DFT results

Within r2SCAN, rubidium calcium trifluoride [Pnma] is found to have an electronic permittivity by r2SCAN of 2.09. NaHgF3 [R3c] was studied in r2SCAN, where its electronic permittivity by r2SCAN equals 2.67. potassium nitrite [Cm] was studied in r2SCAN, where its electronic permittivity by r2SCAN equals 2.05. alphaII-oxovanadium(V) phosphate was studied in r2SCAN, where its electronic permittivity by r2SCAN equals 4.43.